Calculated properties

Calculations on ilmenite-structured CaHfO₃ (stress-free, space group R-3) with r²SCAN+rVV10 (remark: not checked against measurements; the ilmenite-type cell's phonons weren't tested) yield an average bond length at the Ca sites of 2.354 Å, an ECN of Ca of 5.9, an average bond length at the Hf sites of 2.087 Å and an ECN of Hf of 5.8.
Calculations on the perovskite phase of CaTiO₃ ((001) film at -3% biaxial strain, space group Pm) with r²SCAN+rVV10 (remark: not checked against measurements) yield an average bond length at the Ca sites of 2.420 Å, a shortest Ca bond length of 2.257 Å, an ECN of Ca of 7.4, a maximum Ca displacement from the ideal position of 0.33 Å, an average bond length at the Ti sites of 1.919 Å and a shortest Ti bond length of 1.868 Å.